At the transition-state theory on RPBE with PBEsol's prefactor level, an adsorbed Sb monomer at a type-B step (triangular microfacet) on Rh(111) (remark: the same calculation in r2SCAN+rVV10 missed its lab check on barriers; the prefactor is assumed, and may be tenfold off) shows a rate constant k(25 °C) per path for descent of the step by the exchange mechanism of 9800 s⁻¹, a rate constant k(100 °C) per path for descent of the step by the exchange mechanism of 460000 s⁻¹, a rate constant k(250 °C) per path for descent of the step by the exchange mechanism of 3.7e+07 s⁻¹ and a rate constant k(400 °C) per path for descent of the step by the exchange mechanism of 4.2e+08 s⁻¹.